DFT results

Q: What does rev-vdW-DF2 give for Ru(CH3C(CH)C(CH2)CH3)(CO)3 on Ru(10-15)?
A: The shortest bond between an Ru atom of the adsorbate and an Ru atom of the surface is 2.71 angstrom, the closest C(ads)–Ru(surf) contact is 1.99 angstrom, the closest O(ads)–Ru(surf) contact is 2.38 angstrom, the longest Ru-C bond length in the adsorbate is 2.31 angstrom, the C-H bond length of the adsorbed species is 1.15 angstrom and the length of the longest C-C bond within the adsorbed species is 1.52 angstrom.

Task: estimate the r2SCAN+rVV10 result for Ru(EtCp)2 adsorbed on bare RuAl(110) (adsorbed without dissociation, 1.00/nm²) (remark: partly dissociated, with a bond stretched by over 18%; at best metastable, as a reacted form is lower in r2SCAN+rVV10).
Answer: minimum Ru–Ru bond length, adsorbate to surface 2.89 angstrom, shortest bond length between an Ru atom of the adsorbate and an Al atom of the surface 2.61 angstrom, shortest bond length between an C atom of the adsorbate and an Ru atom of the surface 2.14 angstrom, shortest bond length between an H atom of the adsorbate and an Ru atom of the surface 1.87 angstrom, largest change in Ru-C bond length on adsorption 1.493 angstrom and largest change in C-H bond length on adsorption 0.098 angstrom